Calculated properties

Crystal, Space group, Method, Result
monoclinic Y6GeAs3S2, "C2/m, no. 12", r2SCAN, absolute value of eQV_zz/h at the sulfur nucleus 1.39 MHz; highest S NQR frequency 0.761 MHz
SrPdCuAl, R3m, r2SCAN, absolute value of eQV_zz/h at the palladium nucleus 143 MHz; highest Pd NQR frequency 42.8 MHz; copper electric field gradient (Vzz) 6.22 ×10²¹ V/m²; quadrupole asymmetry parameter for copper 0.00; absolute value of eQV_zz/h at the copper nucleus 33.1 MHz; highest Cu NQR frequency 16.5 MHz
tetragonal LaZrSn, "P4/nmm, no. 129", r2SCAN, absolute value of eQV_zz/h at the zirconium nucleus 7.18 MHz; highest Zr NQR frequency 2.15 MHz; tin electric field gradient (Vzz) 0.13 ×10²¹ V/m²; quadrupole asymmetry parameter for tin 0.00
orthorhombic CaPtZn2, "Cmcm, no. 63", r2SCAN, absolute value of eQV_zz/h at the zinc nucleus 8.05 MHz; highest Zn NQR frequency 2.27 MHz
Ni2BiS, Pmma, r2SCAN+rVV10, absolute value of eQV_zz/h at the sulfur nucleus 3.88 MHz; highest S NQR frequency 2.15 MHz
NaLiSnBr4, Imma, r2SCAN+rVV10, absolute value of eQV_zz/h at the lithium nucleus 0.045 MHz; highest Li NQR frequency 0.025 MHz; tin electric field gradient (Vzz) -3.46 ×10²¹ V/m²; quadrupole asymmetry parameter for tin 0.07
trigonal RbNaGeF6, "P312, no. 149", r2SCAN, absolute value of eQV_zz/h at the sodium nucleus 2.38 MHz; highest Na NQR frequency 1.19 MHz; germanium electric field gradient (Vzz) 0.33 ×10²¹ V/m²; quadrupole asymmetry parameter for germanium 0.00; absolute value of eQV_zz/h at the germanium nucleus 1.57 MHz; highest Ge NQR frequency 0.261 MHz
trigonal K3NaCr2Br9, "P-3m1, no. 164", r2SCAN+U+rVV10, absolute value of eQV_zz/h at the chromium nucleus 19.4 MHz; highest Cr NQR frequency 9.68 MHz